DFT results

r²SCAN predicts that RuSi [P4/nmm] has an average volume per atom of 13.2 Å³ per atom. GGA-PBEsol gives La2W4Pb2SiGeC2 [I4mm] an average volume per atom of 18.2 Å³ per atom.